First-principles data

formula	system	theory	remark	electric quadrupole coupling constant C_Q of the O-17 nucleus [MHz]
InGaZnO4 quenched into the amorphous state at 270 K ps⁻¹	O atom (bonded to 2 In and 1 Ga at 1.86 to 2.14 Å), quenched sample no. 7, free of defects	HSE06 on r2SCAN geometries	such values missed their lab check; a learned potential made the glass	5.43